| compound | symmetry | case | theory | remark | result |
|---|---|---|---|---|---|
| bare W(110) | - | reaction [C4H3N]H* + HfCp(NMe2)3 → [C4H3N]Hf(C5H5)(NMe2)2* + HNMe2 (HfCp(NMe2)3 = (cyclopentadienyl)tris(dimethylamido)hafnium) at a full inhibitor layer of pyrrole (bound by pyrrole → C4H4N* + ½ H2; 4.7 per nm²), 1.48 nm² cell, gas at 10 Pa | transition-state theory on rev-vdW-DF2//r2SCAN+rVV10 | not checked against measurements; an unconfirmed saddle; with estimated vibrations | log10 of the net rate per site in s⁻¹, ignoring competing reactions (150 °C) -13.4; log10 of the net rate per site in s⁻¹, ignoring competing reactions (250 °C) -12.2; log10 of the net rate per site in s⁻¹, ignoring competing reactions (350 °C) -11.3 |
| dissociation step *Ir(CH2CHCH2)2 → *Ir(CH2CHCH2) + *CH2CHCH2 on the (211) facet of Ir | - | - | rev-vdW-DF2 | this method missed its lab check | activation barrier from the adsorbed reactant 0.25 eV |
| ZrO2 in the polar orthorhombic Pca2_1 structure with Y replacing 6.25% and Si replacing 3.12% of the cations, charge-balanced by vacancies on 1.56% of the O sites | - | zero external stress, single Zr29Y2SiO63 SQS cell, concerted ferroelectric switching by O migration across the cation layers via Pbcm | HSE06 on r2SCAN+rVV10 geometries | - | computed band gap (at the transition state) 5.03 eV |
| the reaction HCHO* → CH2* + O* on Ru(0001) precovered with 1.9 (EtCp) per nm² | - | 1.59 nm² cell | RPBE//rev-vdW-DF2 | any barrier to entering the layer is left out | energy of the transition state relative to the gas-phase reactant 0.80 eV |
| amorphous HfO2 surface bearing 6.7 OH groups per nm² | - | reaction SnCl4 → SnCl3* + Cl*, 1.19 nm² periodic slab, gas held at 10 Pa | transition-state theory on ωB97M-V//r2SCAN+rVV10 | r2SCAN+rVV10 missed its lab check on sticking probabilities; one patch of a glass that a learned potential made | log10 of the rate constant of the reaction from the adsorbed state in s⁻¹ (250 °C) 3.8 |
| clean anatase TiO2(101) surface | - | ordered monolayer of the thiol C12H26S (R-SH → RS* + H*, R = dodecyl, H* on a surface anion), 2.58 × 10¹⁴ molecules/cm², 1 per cell | rev-vdW-DF2 | this kind of calculation missed its lab check; protons moved, so the layer isn't quite the equation's product | monolayer thickness (from the uncoated surface's top atom to the molecules', not counting H) 8.6 Å |
| Langmuir–Hinshelwood step RuCl2(CO)3* + SiH3* → RuCl(CO)3* + SiH3Cl* on the mixed Ru–Si termination of RuSi(110) (structure type CsCl) | - | - | RPBE//rev-vdW-DF2 | a lower path, on which other bonds change too, may exist; a much lower path may exist | activation barrier from the separately adsorbed reactants 1.50 eV |
| bare Si(100) in the p(2×2) buckled-dimer reconstruction | - | C atom (bonded to H and 2 O, and to Si of the surface) of intact adsorbed HCOOH, adsorbate coverage of 0.85 per nm² | PBEsol ΔSCF on r2SCAN+rVV10 geometries | at best metastable, as a reacted form is lower | core-level C 1s binding energy (from the vacuum level of the adsorbate-free surface, calibrated to one measured line) 291.44 eV |
| hydroxylated (0001) surface of α-Al2O3 with a bridging OH density of 15.3 nm⁻² | - | adsorbed product of the step O-SiMe3* + AlMe3 → O-AlMe2* + SiMe4 (earlier: SiMe3(NMe2) binds at O-H and loses NMe2 as HNMe2), adsorbate coverage of 0.73 per nm² | r2SCAN on r2SCAN+rVV10 geometries | the product may have lower forms | shift of the vacuum level by the adsorbate (relative to the adsorbate-free surface) 0.58 eV |
| 2H-AlN | - | zirconium at the aluminum position (Zr_{Al}), direction-averaged, q = +1, n_def = 1e20 cm⁻³, carrier-phonon scattering not included | r2SCAN + T-matrix and Boltzmann transport | this method missed its lab check on dopants that give free carriers; the defect's scattering is probably a little low | lattice thermal conductivity at 300 K (free paths limited by boundaries to 20 nm) 29.0 W/(m K); lattice thermal conductivity at 300 K (free paths limited by boundaries to 100 nm) 59.1 W/(m K); lattice thermal conductivity at 300 K (free paths limited by boundaries to 1000 nm) 91.6 W/(m K) |
| cyclopentadienyl dissociation to cyclo[CCHCHCHCH] + H on CoAl(110) (Al/Co-terminated, all species adsorbed) | - | - | optB88-vdW//rev-vdW-DF2 | the same calculation in rev-vdW-DF2 missed its lab check | activation barrier from the adsorbed reactant 0.74 eV |
| wurtzite-structure AlN containing 8.33 at.% beryllium and 8.33 at.% titanium relative to total cations | - | zero stress, one Al40Be4Ti4N48 special quasirandom structure (SQS) | DFT-LDA | - | longitudinal sound speed along c at open circuit 10.19 km/s |
| zinc blende Al0.75Sc0.25N with Mg on 4.17% of the cation sites and O on 4.17% of the anion sites | - | stress-free, one quasi-random Al34Sc12Mg2N46O2 cell | r2SCAN+rVV10 | not checked against measurements | energy relative to the wurtzite phase 105.1 meV per formula unit |
| aluminum impurity at the CSL Σ9 (114)[1-10] symmetric tilt boundary in fcc rhodium | - | solute replacing Rh at 0.7 Å from the GB plane, coverage of 1 atom per 1.23 nm² | r²SCAN | this method missed its lab check | segregation energy from a substitutional site in bulk Rh (negative if bound) -0.14 eV |
| α-cristobalite-type SiO2(101) with 4.9 CH3/nm² attached to surface silicon atoms | - | F atom (bonded to C of the surface) of reacted F2 (split into CH3F (with CH3 from the slab, with no bond to the surface) and F (on Si)), adsorbate coverage of 0.61 per nm² | r2SCAN on r2SCAN+rVV10 geometries | other products may be lower | Bader charge of F (ground state) -0.68 e; Bader charge of F (with the core hole, counting its charge) 0.07 e; adsorbate's gain of Bader electrons with the core hole (which overstates the charge transfer) 0.26 |
| amorphous HfF4 | - | reaction HfCl* + F* + SiCl4(g) → HfCl2* + SiFCl3(g) at a top Hf atom (originally bonded to 6 F), 1.39 nm² cell | RPBE//r2SCAN+rVV10 | not checked against measurements; one site of one small amorphous model | reaction energy of the ligand's uptake -0.05 eV |
| InAl7N8 | Cm | Be on Al's site, an ordered alloy, on the 4b site with 4 N neighbours at a mean 1.89 Å, with chemical potentials relative to the elements of -1.89 eV for Be and -3.06 eV for Al | r2SCAN with HSE06 band edges | not checked against measurements | formation energy with Fermi level at valence band top (charge +1) 2.31 eV; formation energy with Fermi level at valence band top (charge -1) 3.31 eV; formation energy with Fermi level in mid gap 1.04 eV |
| wurtzite-structure GaN containing 4.17 at.% zinc and 4.17 at.% zirconium relative to total cations | - | zero stress, one Ga44Zn2Zr2N48 special quasirandom structure (SQS) | DFT-LDA | not checked against measurements | electromechanical coupling kt² 2.3 % |
| amorphous HfO2 and amorphous SiO2 between TiN(001) electrodes with 1.7 more O per nm² | - | Hf atom (bonded to 5 O at 1.97 to 2.27 Å and 1 N at 2.17 Å; 2.2 Å into the amorphous HfO2 from the electrode's outer plane) in a stack | LAK ΔSCF on r2SCAN geometries | atoms' shifts narrowly missed their lab check; one small model of the interface; a final state screened by an electron from the metal, up to 1 eV under the poorly screened one; the oxide's binding energies are probably too high | difference of the Hf 4f binding energy from that of gaseous HfF4 (the solid's counted from the Fermi level, and the gas's from the vacuum level) -8.85 eV |
| hydroxylated wurtzite ZnO(0001), with 5.6 bridging OH per nm² | - | reaction MoO2Cl2 → MoO2Cl* + Cl*, 1.08 nm² cell, gas at 10 Pa | transition-state theory on HSE06-D3(BJ)//r2SCAN+rVV10 | r2SCAN+rVV10 missed its lab check on sticking probabilities; a higher saddle may lie on the way; a lower path may exist; includes a rearrangement of the surface; other bonds change too; the polar slab has an unscreened field; the product can fall back, so it assumes a further step that takes 1 s | log10 of the net rate per site in s⁻¹, ignoring competing reactions (150 °C) 0.4; log10 of the net rate per site in s⁻¹, ignoring competing reactions (250 °C) 0.4; log10 of the net rate per site in s⁻¹, ignoring competing reactions (350 °C) 0.4; log10 of the net rate per site in s⁻¹, ignoring competing reactions (450 °C) 0.4 |
| clean Mo(110) surface | - | S atom (in CH3S; bonded to C, and to 3 Mo of the surface) of reacted MeSH (split into CH3S (on Mo) and H (on Mo)), adsorbate coverage of 0.89 per nm² | r2SCAN ΔSCF on r2SCAN+rVV10 geometries | its lab check passed, but had no case like this; other products may be lower | core-level S 2p3/2 binding energy (from the Fermi level, calibrated to one measured line) 162.86 eV |
| a-In–Ga–Zn–O with cation ratio In:Ga:Zn = 5:1:3 | - | In atom (bonded to 6 O; 3.89 Å from the defect) at an O vacancy holding one H (charge +1; as H on metal; the missing O was bonded to 2 In, 1 Ga and 1 Zn; nearest metals In at 2.0 Å, In at 2.2 Å, Zn at 2.5 Å, Ga at 2.8 Å and Zn at 3.6 Å) | r²SCAN | not checked against measurements; a learned potential made the glass; the structure isn't a minimum in HSE06; without the cell's charged background, about 0.2 eV higher per unit of positive charge; with the core hole its sign may differ | initial-state In 1s binding-energy shift (relative to its element's mean in the defect-free film) -0.24 eV; initial-state In 1s binding-energy shift (relative to the same atom without the defect) 0.02 eV |
| SiF2I2 adsorbed on Si-terminated CoSi2(111) | - | - | rev-vdW-DF2 | - | F-Si bond length within the adsorbate 1.59 Å; longest Si-I bond length within the adsorbate 2.43 Å |
| the gas-phase dissociation Si(nBu)F2⁺ → Si(nBu)F⁺ + F | - | - | ωB97M-V//ωB97X-D3(BJ) | not checked against measurements | dissociation energy at 0 K 6.25 eV |
| rock-salt Al0.67Sc0.33N with 12.5% Ti substitution and 4.17% compensating cation vacancies (both per cation site) | - | zero stress, one Al24Sc16Ti6N48 special quasirandom structure (SQS) | r²SCAN | the same calculation in r2SCAN+rVV10 missed its lab check | energy relative to the wurtzite phase 41.3 meV per formula unit |
| Ti-doped polar orthorhombic Hf0.5Zr0.5O2 (Pca2₁) with Ti on 6.25% of cation sites | - | coherently strained (001) film, +3% biaxial, disorder represented by one Hf15Zr15Ti2O64 quasirandom cell, single ferroelectric domain, 1-axis long, 3-axis parallel to the fluorite-referenced polarization | GGA-PBEsol | not checked against measurements | piezoelectric constant e33 -2.66 C/m²; piezoelectric constant e31 -4.71 C/m²; piezoelectric constant e32 -2.62 C/m²; piezoelectric constant e15 -1.02 C/m²; piezoelectric constant e24 0.38 C/m² |
| gaseous Ti(O)H⁻ | - | triplet, anion of: hydridooxotitanium | ωB97X-D3(BJ) | - | Hirshfeld charge on the Ti atom -0.16 e; Hirshfeld charge on the O atom -0.56 e; Hirshfeld charge on the H atom -0.28 e; Hirshfeld spin population on the Ti atom 2.01; Hirshfeld spin population on the O atom -0.04; Hirshfeld spin population on the H atom 0.03 |
| wurtzite-structure AlN containing 12.5 at.% indium and 12.5 at.% lanthanum relative to total cations | - | no applied stress, one SQS realization with cell contents Al36In6La6N48, uniformly poled (one domain) | GGA-PBEsol | not checked against measurements | piezoelectric constant e33 1.61 C/m²; piezoelectric constant e31 -0.65 C/m²; piezoelectric constant e15 -0.55 C/m²; piezoelectric constant e31,f of a clamped film -1.26 C/m² |
| an isolated pair of neutral Br and Hf atoms | - | lowest electronic state found, relative to the separate atoms | scalar-relativistic ωB97M-V | not checked against measurements; lacks spin-orbit coupling, which matters here | interaction energy (1.1 Å apart) 131.3 eV; interaction energy (1.2 Å apart) 86.20 eV; interaction energy (1.3 Å apart) 56.93 eV; interaction energy (1.4 Å apart) 36.62 eV; interaction energy (1.5 Å apart) 22.98 eV; interaction energy (1.6 Å apart) 13.72 eV |
| Si3Ge (P-4m2) with In on 4.17% of the Si sites (1.5×10²¹ cm⁻³) | - | ordered alloy, periodic array of neutral dopants, site beside 2 Si and 2 Ge, at the undoped r2SCAN lattice, site symmetry mm2, no spin-orbit coupling | r²SCAN | the same calculation in HSE06 missed its lab check; another form is close in energy, and other methods may prefer it | computed change in the band gap on doping (between the host-like band edges) -0.197 eV |
| zinc-blende SiGe | - | gallium at the silicon position next to a silicon vacancy (Ga_{Si}–V_{Si}), alloy with ordered site occupancy, spin-only moment 0 μ_B at charge state -1, 1 μ_B at charge state -2 | r²SCAN | the same atoms are lower as another defect; the spin is unsure; the pair isn't bound at some charges; such energies were too low in their lab check | vertical emission energy if radiative (electron capture at charge -1) 0.19 eV; vertical photoionization energy (electron release from charge -2) 0.32 eV; vertical emission energy if radiative (hole capture at charge -2) 0.46 eV; vertical photoionization energy (hole release from charge -1) 0.58 eV |
| amorphous InGaZnO4 (cooled at 3 K/ps) | - | In atom (neighbours O at 2.08, 2.14, 2.21 and 2.29 Å; nearest metal Zn at 2.81 Å; 1.78 Å from the defect) with the most spin in its sphere at an O vacancy (charge +1; the missing O was bonded to 1 In, 1 Ga and 1 Zn; nearest metals In at 1.8 Å, Ga at 2.2 Å, Zn at 2.2 Å, Zn at 2.8 Å and Ga at 3.0 Å) | r²SCAN | not checked against measurements; a learned potential made the glass; it may ionize in a larger cell; this method's Ga and In couplings were 30 to 70% too small in two measured radicals; the isotropic part lacks core polarization; this form is never the stable one in HSE06 | isotropic ¹¹⁵In hyperfine coupling 2983 MHz; principal ¹¹⁵In hyperfine value (smallest in size) 2936 MHz; principal ¹¹⁵In hyperfine value (middle in size) 2940 MHz; principal ¹¹⁵In hyperfine value (largest in size) 3072 MHz |